Calculated properties

| compound | space group | system | method | remark | result |
|---|---|---|---|---|---|
| alpha-cristobalite SiO₂ (101) surface carrying 4.9 × 10¹⁴ single silanols/cm² | - | band of the O-H stretch of hydrogen-bonded OH bonded to Si (one mode per cell) at the reacting site after the step O-H* + Hf(MeCp)2Me(OMe) → O-Hf(MeCp)2Me* + MeOH, A_cell = 1.6 nm² | rev-vdW-DF2 | such values missed their lab check in r2SCAN+rVV10; the product may have lower forms | harmonic frequency 3469 cm^-1 |
| In-Zn-O in the amorphous phase (In:Zn at. ratio 2:1) | - | In atom (bonded to 5 O; 3.90 Å from the defect) at interstitial H (charge -1; as H on metal; nearest metals Zn at 1.7 Å, In at 2.0 Å, Zn at 2.5 Å, In at 3.1 Å and In at 3.3 Å) | HSE06 on r²SCAN geometries | such values missed their lab check, which had only other elements; a learned potential made the glass; usually not the lowest form at this charge; includes a lasting rearrangement of the glass | ¹¹⁵In NQCC (C_Q) 200 MHz |
| sigma-9 (114)[11̄0] symmetric tilt grain boundary in bcc Mo containing Se | - | one solute per 0.84 nm² of boundary area | RPBE | only its sign in r2SCAN was checked against measurements | ΔW_sep per solute atom (Rice-Wang), solute at the most stable site of either fracture surface, negative for embrittlement -2.88 eV |
| an extra Au atom in amorphous Ru50Ti50 | - | relaxed from the largest voids, mean over sites | PBEsol on r²SCAN geometries | the same calculation in r2SCAN missed its lab check; a learned potential made the glass; other atoms move most in some hops; single hops understate the barrier to diffusion | lowest hopping barrier (single jump) 1.26 eV |
| the reaction Ru(CH2CHCHCH2)(PhEt)* → Ru(PhEt)* + CH2CHCHCH2* on Ru(0001) | - | PhEt: ethylbenzene | r²SCAN+rVV10//rev-vdW-DF2 | the same calculation in rev-vdW-DF2 missed its lab check; a bond is so stretched that an adsorbate may be little more than its pieces; DFT didn't follow the whole path | activation barrier relative to the adsorbed reactant 0.56 eV |
| cubic scandia | Ia3̄ | H–vacancy defect pair (Hᵢ–V_O), C1-symmetric defect with net charge -1 | RPBE at r²SCAN's lattice | - | average H–Sc bond length (2 bonds of the defect H, 80-site supercell, single k-point) 1.973 Å |
| TiO2 | I41/amd | anatase structure, in shear on (011) along [100], other stresses relaxed | DFT (r2SCAN) | - | minimum Ti–O distance at maximum stress among atoms that are neighbors in the unstrained crystal 1.93 Å; length of the longest original Ti–O bond at the stress maximum 2.00 Å |
| wurtzite AlN | P63mc | Ge on Al's site next to Si on Al's site, charge -1, spin 1/2, about Cs symmetry, nucleus: N with 3 Al at 1.83 to 1.87 Å and 1 Ge at 2.03 Å, 2.03 Å from the atom with the most spin, mean of 2 alike | hybrid DFT (HSE06) | this charge is never the stable one | site-projected net spin of p character (PAW sphere) 0.018 electrons |
| reaction Ir(CH2CHCHCH2)(Cp)* → Ir(Cp)* + CH2CHCHCH2* on Ir(111) precovered with 7.4 O per nm² | - | lateral cell area: 1.61 nm² | optB88-vdW//rev-vdW-DF2 | the same calculation in rev-vdW-DF2 missed its lab check on clean surfaces' barriers; DFT didn't follow the whole path; the clean surface's value is doubtful; it binds differently on the clean surface | coverage-induced shift of the transition-state energy from its clean-surface value, both relative to the gas phase -0.13 eV |
| a-InGaZnO₄ model prepared by cooling at 3 K/ps | - | O atom (neighbours Zn at 2.04 Å (which has 4 O), In at 2.15 Å (5 O), In at 2.18 Å (5 O), In at 2.18 Å (3 O); 2.98 Å from the defect) at an O vacancy with one H 2.5 Å away (charge 0; as H on metal; the missing O was bonded to 3 In; the metals nearest to the vacant site are In at 2.1 Å, In at 2.1 Å, In at 2.2 Å, Zn at 2.9 Å and Ga at 3.5 Å) | HSE06 on r²SCAN geometries | a learned potential made the glass; it may ionize in a larger cell; this form is never the stable one in HSE06 | s contribution to the local spin moment in the PAW sphere 0.009 electrons; spin-up minus spin-down p occupancy of the atom's PAW sphere 0.040 electrons |
| In-Zn-O in the amorphous phase (In:Zn at. ratio 1:5) | - | Zn atom (bonded to 4 O; 3.72 Å from the defect) at interstitial H (charge -1; as a hydroxyl; nearest metals Zn at 2.4 Å, Zn at 2.4 Å, Zn at 2.7 Å, Zn at 2.7 Å and Zn at 3.0 Å) | DFT (r2SCAN) | such values missed their lab check; a learned potential made the glass; it may ionize in a larger cell; metals trap two of the electrons, and in HSE06 such forms are almost never as stable as charge +1; includes a lasting rearrangement of the glass | ⁶⁷Zn NQCC (C_Q) -24.9 MHz; asymmetry η_Q of the quadrupole coupling tensor 0.71 |
| normal spinel magnesium aluminum oxide | - | Ru replacing Mg (Ru_Mg) | DD-RSH-CAM | - | free-to-bound emission linewidth at 300 K (hole capture in charge state 0) 0.75 eV |
| a-SiOₓ (x = 1.75, Si₄₀O₇₀ model) | - | reaction Si-O + H2 → Si-H + H-O of one molecule with one Si-O bond, representative scissile bond of 1.61 Å, attacked Si center 4-fold coordinated by O, departing O 2-fold by Si with a bond angle of 123° | rev-vdW-DF2 on r²SCAN+rVV10 geometries | barely checked against measurements; the glass is a bond-switching model; probably about 0.2 eV too low, to judge by coupled cluster on molecules; the highest of 2 saddles | transition state energy E_TS (referenced to the free gas and pristine glass) 2.63 eV; transition-state energy above the molecule's lowest state beside the bond 2.73 eV |
| ordered Hf₀.₅Zr₀.₅O₂ | P1̄ | Ce replacing Zr (Ce_Zr), atomically ordered alloy | r²SCAN with HSE06 band edges | a further charge may be stable; not checked against measurements | maximum stable charge state 0.00 e; lowest stable defect charge state -1 e |
| gas-phase protolysis SiH(N(CH3)2)3 + HI → SiHI(N(CH3)2)2 + HN(CH3)2 | - | - | PBE0-D3(BJ)//ωB97X-D3(BJ) | - | ΔH_rxn at 298 K -30.6 kJ mol⁻¹ |
| isolated Zr atom on the clean (101̄0) surface of wurtzite-phase ZnO | - | - | DFT-PBEsol | the same calculation in r2SCAN+rVV10 missed its lab check on metal adatoms; the adatom is metastable, as it's lower once it enters or rearranges the surface | adatom adsorption energy E_ads (gas-phase atom as zero, negative if bound) -5.932 eV |
| In-Ga-O in the amorphous phase (In:Ga at. ratio 1:1) | - | In atom (bonded to 6 O; 3.78 Å from the defect) at interstitial H (charge +1; as a hydroxyl; nearest metals In at 2.4 Å, Ga at 2.4 Å, Ga at 2.5 Å, In at 2.6 Å and In at 3.8 Å) | LAK on r²SCAN geometries | such values missed their lab check, which had only other elements; a learned potential made the glass | ¹¹⁵In NQCC (C_Q) -230 MHz |
| additional H atom in a-Ta₅₀Si₂₀N₃₀ | - | average over simulation cells | r²SCAN on a learned potential's geometries | a learned potential made the glass; too high, as those sites weren't relaxed in DFT | median excess energy of the other sites over the most stable one 0.91 eV |
| amorphous 3:2:1 indium-gallium-zinc oxide | - | 11 O atoms (those within 4 Å of the defect) at an O vacancy holding one H (charge +1; as H on metal; the missing O was bonded to 2 In and 1 Ga; nearest metals Ga at 1.8 Å, In at 2.2 Å, In at 2.3 Å, In at 3.6 Å and Ga at 3.7 Å) | DFT (r2SCAN) | not checked against measurements; a learned potential made the glass; without the cell's charged background, about 0.2 eV higher per unit of positive charge | mean initial-state ΔE_B(O 1s) relative to the same atoms with no defect 0.22 eV |
| the gas-phase abstraction Hf(CH3O)4 + NH2 → Hf(CH3O)3(HCHO) + NH3 | - | - | transition-state theory with Eckart tunneling on PW6B95-D3(BJ)//ωB97X-D3(BJ) | not checked against measurements; overstated, as the saddle lies below the reactants | base-10 logarithm of the limiting high-pressure rate constant k_∞ in cm³ molecule⁻¹ s⁻¹ at 100 °C -11.4; base-10 logarithm of the limiting high-pressure rate constant k_∞ in cm³ molecule⁻¹ s⁻¹ at 200 °C -11.8; base-10 logarithm of the limiting high-pressure rate constant k_∞ in cm³ molecule⁻¹ s⁻¹ at 300 °C -12.0; base-10 logarithm of the limiting high-pressure rate constant k_∞ in cm³ molecule⁻¹ s⁻¹ at 400 °C -12.1 |
| bixbyite indium(III) oxide | Ia3̄ | Li replacing In (Li_In), C2-symmetry In site, charge +1, N↑ − N↓ = 1, free carriers not scattering phonons, 1e20 cm⁻³ defects | r²SCAN + T-matrix and Boltzmann transport | this method missed its lab check on dopants that give free carriers; the defect's scattering is probably a little low; leaves out scattering by the defect's spin or reorientation; rough, as an atom is too loosely held to be harmonic | relative decrease in lattice thermal conductivity κ_L at 300 K 28 %; increase in thermal resistivity at 300 K 29 m K/kW |
| gaseous MoCl3(NCMe) | - | name: (acetonitrile)trichloromolybdenum | ωB97M-V//ωB97X-D3(BJ) | - | Mo 4d AO contribution to the excess-electron MO (rearranged anion) 64 %; Cl 3p AO contribution to the excess-electron MO (rearranged anion) 26 %; ⟨r²⟩^(1/2) of the extra electron's orbital in the rearranged anion 1.7 Å |
| a single Rh adatom on Zn(0001) | - | - | RPBE | the same calculation in r2SCAN+rVV10 missed its lab check on barriers; the adatom is partly embedded, or the surface buckles under it | minimum activation energy for surface diffusion by hopping 0.476 eV |
| diamond-cubic germanium | Fd3̄m | Bi–Al defect pair (Bi_Ge–Al_Ge), at the measured lattice, charge 0, C3v symmetry, atom: the defect's Al, with 3 Ge and 1 Bi as neighbours | DFT (r2SCAN) | - | on-site IFC along the stiffest principal axis (rest of the lattice fixed) 12.5 eV/Å²; intermediate principal value of the onsite force-constant tensor Φ_ii (all other atoms clamped) 12.5 eV/Å²; on-site force constant along the softest direction (all other atoms fixed) 8.59 eV/Å² |